Computed values

- ordered ZrS1.5Se0.5 in P3m1: rev-vdW-DF2 electron effective mass 0.68 electron masses
- W3MoS8 in P-6m2: PBEsol electron effective mass 0.53 electron masses
- ordered AlSe0.625S0.375 in P3m1: PBE+D3(BJ) electron effective mass 0.79 electron masses
- HfGeO4 in Cmmm, on the lattice of HfSiO4: SCAN electron effective mass 0.40 electron masses
- α-cristobalite SiO2 in P41212, +2.4% uniaxial strain along [100]: r2SCAN electron effective mass 0.54 electron masses; vs measured: SiO2 (amorphous): electron mass = 0.5 m_e (film, tunnelling effective mass, thermally grown thin oxide, Fowler-Nordheim tunnelling)
- TiZrPbSrO6 in Pmm2: PBEsol (remark: doubtful) electron effective mass 0.75 electron masses
- paraelectric Ta2Bi2SrO9 in I4/mmm, -2% biaxial strain in the (001) plane: PBEsol electron effective mass 0.40 electron masses
- ordered SnS1.25Se0.75 in P3m1, +2% biaxial strain in the (0001) plane: LDA (remark: doubtful: the gap is so narrow that the bands may be inverted) electron effective mass 0.31 electron masses